Simulation summary

[transition-state theory on RPBE//r²SCAN+rVV10] otherwise Br-covered Si(001)-2×1, reaction Si2H6(g) → Si2H5* + H* (dissociative adsorption) at the two atoms of one dimer (bare Si and bare Si), 2.36 nm² cell (remark: r2SCAN+rVV10 missed its lab check on barriers): log10 r (r in s⁻¹ per free site), from the gas phase at 1 Torr and 400 °C = -2.5, log10 r (r in s⁻¹ per free site), from the gas phase at 1 Torr and 600 °C = -1.6, log10 r (r in s⁻¹ per free site), from the gas phase at 1 Torr and 800 °C = -1.0, log10 r (r in s⁻¹ per free site), from the gas phase at 1 Torr and 1000 °C = -0.5